According to r2SCAN+D4, skippenite (Bi2Se2Te) (R-3m) (remark: doubtful: it includes the strain energy of another functional's geometry) has a formation energy per atom of -0.3 eV atom⁻¹. Measurements on it find a formation enthalpy of -128 kJ/mol.

According to RPBE, B1 indium(III) nitride(001) (9.4 Å film) has an electron work function of 4.1 eV.

According to PBEsol, Nb substituting for W (site 2 of 2) in WMoN2 (P3m1) (1 in 8) has an average DOS within approximately ±0.4 eV of the Fermi level of 0.408 states/eV per atom.

According to PBEsol, MnPdTe2(10-10) (P-3m1) (10.7 Å film) has an avg. NN distance rNN of 2.740 Å, a z_max − z_min of the slab's atomic positions of 9.518 Å and a min. internuclear distance of 2.718 Å.

According to r2SCAN, a N-on-O substitution (next to 2 Ge and 1 Si) in ordered Ge0.5Si0.5O2 (Cmmm) (1 in 16) has a substitutional energy of 4.4 eV.

According to r2SCAN+D3(BJ), the (10-10) surface of wurtzite MgTe (P63mc) (12.0 Å film) has a valence band maximum below the vacuum level of 6.1 eV.

At the PBEsol level, HfPtSi2 (Pmc21) (remark: without LO-TO splitting) shows a highest phonon wavenumber at q = 0 (without LO–TO splitting) of 363 1/cm.

According to PET-OMat-S (machine-learned potential), GdNiSi (P4/nmm) has a frequency of the lowest Γ-point optical mode (negative values denote imaginary frequencies) of 99.29 1/cm.

At the PET-MAD-S 1.6 (machine-learned potential) level, a neutral Se vacancy (site 1 of 4) in NbW3Se8 (Pmm2) (24-atom cell, from the pure elements) (remark: doubtful: it includes the strain energy of another functional's geometry) shows a defect formation enthalpy ΔHf of 3.4 eV.

At the LDA level, YSc4GaN6 (P2/m) shows a computed highest occupied to lowest unoccupied eigenvalue gap of 0.153 eV.

At the LDA (VWN) level, rock-salt hafnium monocarbide(110) (9.7 Å film) shows a computed energy gap of 0.0 eV.

At the r2SCAN+rVV10 level, the neutral vacancy (site 2 of 2) in graphite (carbon) (P63/mmc) (48-atom cell) shows a M_tot per cell of 2 μ_B and a maximum atom-resolved spin moment of 0.248 μ_B.